Calculated properties

## BAs [F-43m], N substituting for As at the As core of a 30° Shockley partial, Burgers vector 1/6⟨112⟩, line along ⟨110⟩, glide plane (111), core structure: glide set, with its core atoms paired along the line, one defect per 13.5 Å of line
DFT-r2SCAN results
d_min(N–X) in bulk, X = any neighboring atom, charge state 0: 1.72 angstrom
Löwdin partial charge of N in the bulk for the 0 charge state: -0.29 e
V_rel in bulk (charge state 0): -18.4 Å^3

## SiC [P6_3mc], N_i at the Si-terminated core of the 90° Shockley partial of a basal-plane dislocation, 4H polytype, Burgers vector 1/3⟨1-100⟩, line along ⟨11-20⟩, glide plane (0001), core structure: glide set, with the double-period reconstruction, one defect per 12.3 Å of line
DFT-r2SCAN results
d_min(N–X) in bulk, X = any neighboring atom, charge state 0: 1.38 angstrom
Löwdin partial charge of N in the bulk for the 0 charge state: -0.73 e
Hirshfeld moment on the N atom in the bulk crystal (q = 0): 0.10 Bohr magnetons
V_rel in bulk (charge state 0): 11.5 Å^3